Calculations on cubic Ir$_{7}$In (Fm$\bar{3}$m) with DFT-LDA yield a V/N of 14 Å^3/atom.
With MGGAC, we obtain for trigonal Li$_{3}$CeSb$_{2}$ (P$\bar{3}$m1) (under +3.6% shear between [11$\bar{2}$0] and [1$\bar{1}$00]) a threshold energy for strong absorption (10 per micrometer) of 1.526 eV, a reflectivity R(λ = 589 nm) of 37.84 %, a refractive index at a wavelength of 589 nm of 3.724, an imaginary part of the refractive index at 589 nm of 1.285, a refractive index at a wavelength of 193 nm of 1.896 and an imaginary part of the refractive index at 193 nm of 2.341.
Calculations on cubic Au$_{2}$CuGa (Fm$\bar{3}$m) with PET-MAD-S 1.6 (machine-learned potential) yield a V/N of 15 Å^3/atom.
Calculations on orthorhombic CaGaF$_{5}$ (Immm) with DFT (PBEsol) (remark: doubtful) yield a harmonic mean of the directional hole effective masses of 6.943 mₑ.
With GAM, we obtain for rhombohedral RuFeO$_{3}$ (R3c) (remark: doubtful: the cell isn't fully relaxed) a net spin moment of 1.2 μB per atom.
Calculations on tetragonal Pt$_{8}$Al (I4/mmm) with GFN1-xTB (tight binding) yield a C$_{44}$ of 30.51 GPa, a Poisson's ratio (Voigt–Reuss–Hill average) of 0.419, a polycrystalline longitudinal sound velocity of 3.540 km/s, a polycrystalline shear wave velocity of 1.320 km/s and a Debye temperature from elastic constants of 175.2 K.
Calculations on tetragonal TaRhAl$_{5}$ (P4/mmm) with DFT (PBEsol) yield a bulk modulus K of 136 GPa.
Calculations on monoclinic ordered In$_{0.75}$Al$_{0.25}$Sb (C2/m) (C2/m atomic arrangement with 46% mixed pairs) with PET-MAD-S 1.6 (machine-learned potential) yield a V/N of 27 Å^3/atom.